Computed values

Task: estimate the r²SCAN result for As$_{6}$Ca$_{10}$O$_{24}$Se (P$\bar{3}$) (remark: without LO-TO splitting).
Answer: maximum zone-center phonon frequency (no LO-TO splitting) 896 cm-1

Q: What does HSE06 give for Zn2VN3 (Cmc21)?
A: The electronic contribution to the dielectric constant is 7.09, the refractive index (RI) is 2.66, the n$_{max}$ − n$_{min}$ is 0.116, the reflectance R (hν < E$_{g}$) is 0.206 and the electronic polarisability is 11.0 Å³ per formula unit.